First-principles data

A freestanding [100]-oriented nanowire, 0.63 nm in diameter, of Os2Al3 (space group I4/mmm, no. 139) (wire stoichiometry Al4Os3, 7 atoms in the 1D unit cell, temperature 300 K, axial current flow) was studied in PBEsol on rescaled r2SCAN geometries (remark: not checked against measurements; functionals differ widely on its moments), where its conductance in the ballistic limit equals 4.32 G₀, its ballistic conductance per unit cross-sectional area equals 1.09 ×10¹⁵ S/m², its ballistic conductance per unit area relative to bulk equals 1.95, its σ/σ_bulk (same constant τ) equals 0.982 and its G↑/(G↑ + G↓) in the ballistic limit (↑ = majority spin) equals 47 %.
A freestanding [110]-oriented nanowire, 0.95 nm in diameter, of Al2Sc (space group Fd-3m, no. 227) (wire stoichiometry Al14Sc7, 21 atoms in the 1D unit cell, temperature 300 K, axial current flow) was studied in RPBE on rescaled r2SCAN geometries (remark: not checked against measurements), where its conductance in the ballistic limit equals 2.80 G₀, its ballistic conductance per unit cross-sectional area equals 0.300 ×10¹⁵ S/m², its ballistic conductance per unit area relative to bulk equals 0.563, its σ/σ_bulk (same constant τ) equals 0.247 and its G↑/(G↑ + G↓) in the ballistic limit (↑ = majority spin) equals 57 %.